## MoSe2/WSe2/WSe2 trilayer with AbA CaC AcA stacking (bottom to top), sites lettered from the bottom, anions in capitals, strained to a common lattice
rev-vdW-DF2 with spin-orbit coupling results
remark: not checked against measurements
calculated band gap: 1.0 eV